Compound & Space group & System & Functional & Remark & Result \\
\hline
monoclinic InAl₇N₈ & Cm, no. 8 & interstitial C, alloy with ordered site occupancies, growth conditions best suited to forming the defect, μ_C − μ_C(elemental) = 0 eV & r2SCAN with HSE06 band edges & a lower state may be missing; an unsure finite-size correction; not checked against measurements & charge-state +4 formation energy (E_F at the VB maximum) -0.39 eV; charge-state +3 formation energy (E_F at the VB maximum) 0.54 eV \\
monoclinic HfZrO₄ & P2₁, no. 4 & interstitial Si, alloy with ordered site occupancies, growth conditions best suited to forming the defect, μ_Si − μ_Si(elemental) = -0.02 eV & r2SCAN with HSE06 band edges & a lower state may be missing; not checked against measurements & charge-state +3 formation energy (E_F at the VB maximum) -5.74 eV; charge-state +2 formation energy (E_F at the VB maximum) -2.25 eV; charge-state +1 formation energy (E_F at the VB maximum) 1.99 eV; charge-state 0 formation energy (E_F at the VB maximum) 6.17 eV; charge-state -1 formation energy (E_F at the VB maximum) 11.14 eV; charge-state -2 formation energy (E_F at the VB maximum) 15.77 eV \\
ferroelectric LiTaO₃ & R3c, no. 161 & interstitial Cl, chemical potentials referenced to the elemental phases & HSE06 & a lower state may be missing; an unsure finite-size correction; not checked against measurements & charge-state +5 formation energy (E_F at the VB maximum) -4.09 eV \\
tetragonal HfSiO₄ & I4₁/amd, no. 141 & Zn at the Hf position, under the most favourable growth conditions for the dopant, Δμ_Zn = -2.3 eV and Δμ_Hf = -9.45 eV relative to the elemental phases & r2SCAN with HSE06 band edges & not checked against measurements & charge-state 0 formation energy (E_F at the VB maximum) 5.51 eV; charge-state -2 formation energy (E_F at the VB maximum) 7.65 eV; formation energy with the Fermi level at midgap 0.40 eV \\
HfO2 & Pca21 & As on O's site, on the 4a site with 3 Hf + 1 O neighbours at a mean 2.21 Å, in the growth that favours it most, with chemical potentials relative to the elements of -0.22 eV for As and -4.64 eV for O & r2SCAN with HSE06 band edges & an unsure finite-size correction; not checked against measurements & charge-state +5 formation energy (E_F at the VB maximum) -7.21 eV; charge-state +4 formation energy (E_F at the VB maximum) -4.53 eV \\
periclase (MgO) & - & Cu at the Mg position, under the most favourable growth conditions for the dopant, Δμ_Cu = -0.47 eV and Δμ_Mg = -4.85 eV relative to the elemental phases & r2SCAN with HSE06 band edges & not checked against measurements & charge-state +1 formation energy (E_F at the VB maximum) -1.34 eV; charge-state 0 formation energy (E_F at the VB maximum) 0.57 eV; charge-state -1 formation energy (E_F at the VB maximum) 4.44 eV; formation energy with the Fermi level at midgap 0.57 eV \\
Dy2O3 & Ia-3 & interstitial W, with the pure elements as reservoirs & HSE06 & a lower state may be missing; a hybrid suits this metal reservoir poorly; the guest's 4f shell is frozen; not checked against measurements & charge-state +1 formation energy (E_F at the VB maximum) 2.65 eV; charge-state 0 formation energy (E_F at the VB maximum) 6.95 eV \\
rutile SnO₂ & - & Sb at the Sn position, under the most favourable growth conditions for the dopant, Δμ_Sb = -0.57 eV and Δμ_Sn = -1.69 eV relative to the elemental phases & r2SCAN with HSE06 band edges & not checked against measurements & charge-state +1 formation energy (E_F at the VB maximum) -2.78 eV; formation energy with the Fermi level at midgap -1.36 eV \\